First-principles data

With r2SCAN meta-GGA, we obtain for La5YIn6 [Immm] a La 5d projected DOS at the Fermi level (states/eV per La atom) of 0.59, a La 4f projected DOS at the Fermi level (states/eV per La atom) of 0.062, an Y 4d projected DOS at the Fermi level (states/eV per Y atom) of 0.49, an In 5s projected DOS at the Fermi level (states/eV per In atom) of 0.036 and an In 5p projected DOS at the Fermi level (states/eV per In atom) of 0.20.
Calculations on AuMnSe2 [Ibam, #72] with r²SCAN+rVV10 yield a Mn 3d projected DOS at the Fermi level (states/eV per Mn atom) of 0.082, an Au 5d projected DOS at the Fermi level (states/eV per Au atom) of 0.049 and a Se 4p projected DOS at the Fermi level (states/eV per Se atom) of 0.065.
With r²SCAN+rVV10, we obtain for Y6Sb5Te [C2/m] an Y 4d projected DOS at the Fermi level (states/eV per Y atom) of 0.31, a Sb 5s projected DOS at the Fermi level (states/eV per Sb atom) of 0.001, a Sb 5p projected DOS at the Fermi level (states/eV per Sb atom) of 0.059, a Te 5s projected DOS at the Fermi level (states/eV per Te atom) of 0.001 and a Te 5p projected DOS at the Fermi level (states/eV per Te atom) of 0.042.
Calculations on In5RuZr [P4/mmm, #123] with r2SCAN meta-GGA yield a Zr 4d projected DOS at the Fermi level (states/eV per Zr atom) of 0.73, a Ru 4d projected DOS at the Fermi level (states/eV per Ru atom) of 0.76, an In 5s projected DOS at the Fermi level (states/eV per In atom) of 0.029 and an In 5p projected DOS at the Fermi level (states/eV per In atom) of 0.20.
With r2SCAN meta-GGA, we obtain for GaHfSi [Cmcm, #63] a Hf 5d projected DOS at the Fermi level (states/eV per Hf atom) of 0.67, a Ga 4s projected DOS at the Fermi level (states/eV per Ga atom) of 0.023, a Ga 4p projected DOS at the Fermi level (states/eV per Ga atom) of 0.24 and a Si 3p projected DOS at the Fermi level (states/eV per Si atom) of 0.084.
Calculations on Pt8Mg2As [P4/mmm, #123] with r2SCAN meta-GGA yield a Pt 5d projected DOS at the Fermi level (states/eV per Pt atom) of 0.83, an As 4s projected DOS at the Fermi level (states/eV per As atom) of 0.027 and an As 4p projected DOS at the Fermi level (states/eV per As atom) of 0.25.
Calculations on Sr2Au5Ge [I4mm] with r2SCAN meta-GGA yield a Sr 4d projected DOS at the Fermi level (states/eV per Sr atom) of 0.25, an Au 5d projected DOS at the Fermi level (states/eV per Au atom) of 0.059, a Ge 4s projected DOS at the Fermi level (states/eV per Ge atom) of 0.076 and a Ge 4p projected DOS at the Fermi level (states/eV per Ge atom) of 0.38.
Calculations on Ga3Co7 [C2/m, #12] with r2SCAN meta-GGA yield a Co 3d projected DOS at the Fermi level (states/eV per Co atom) of 0.55, a Ga 4s projected DOS at the Fermi level (states/eV per Ga atom) of 0.034 and a Ga 4p projected DOS at the Fermi level (states/eV per Ga atom) of 0.18.
With r2SCAN meta-GGA, we obtain for AlNi2Y2 [Cmmm, #65] an Y 4d projected DOS at the Fermi level (states/eV per Y atom) of 0.51, a Ni 3d projected DOS at the Fermi level (states/eV per Ni atom) of 0.38 and an Al 3p projected DOS at the Fermi level (states/eV per Al atom) of 0.45.
Calculations on MgTiCu4 [P4/mmm] with r2SCAN meta-GGA yield a Ti 3d projected DOS at the Fermi level (states/eV per Ti atom) of 1.20 and a Cu 3d projected DOS at the Fermi level (states/eV per Cu atom) of 0.081.
With r2SCAN meta-GGA, we obtain for Pt6NiW [I4/mmm, #139] a W 5d projected DOS at the Fermi level (states/eV per W atom) of 0.67, a Ni 3d projected DOS at the Fermi level (states/eV per Ni atom) of 0.68 and a Pt 5d projected DOS at the Fermi level (states/eV per Pt atom) of 0.55.
With r²SCAN+rVV10, we obtain for BiGaIn2 [P21/m, #11] an In 5s projected DOS at the Fermi level (states/eV per In atom) of 0.085, an In 5p projected DOS at the Fermi level (states/eV per In atom) of 0.34, a Ga 4s projected DOS at the Fermi level (states/eV per Ga atom) of 0.087, a Ga 4p projected DOS at the Fermi level (states/eV per Ga atom) of 0.31, a Bi 6s projected DOS at the Fermi level (states/eV per Bi atom) of 0.039 and a Bi 6p projected DOS at the Fermi level (states/eV per Bi atom) of 0.50.